Computed values

Task: estimate the B3LYP-D4/C-PCM with 12 explicit outer waters result for [GaF₃(OH)(H₂O)₂]⁻ dissolved in water (octahedrally coordinated, singlet spin state).
Answer: d_avg(Ga–F) 1.917 Å, mean Ga–OH bond distance 1.925 Å, Ga–water bond distance (avg.) 2.076 Å, n_HB donated to outer-shell waters 5 and n_HB accepted from outer-shell waters 6